Simulation summary

Calculations on Be replacing In in c-indium oxide (C2-symmetric In site, charge -1, Be relaxed off the site) with r2SCAN yield an on-site force constant of Be (softest direction) of 7.4 eV/Å², an on-site force constant of Be (intermediate direction) of 13.2 eV/Å² and an on-site force constant of Be (stiffest direction) of 15.5 eV/Å². Calculations on Be replacing Mg in rock salt magnesium oxide (neutral, Be relaxed off the site) with PBEsol yield an on-site force constant of Be (softest direction) of 6.8 eV/Å², an on-site force constant of Be (intermediate direction) of 10.5 eV/Å² and an on-site force constant of Be (stiffest direction) of 10.5 eV/Å².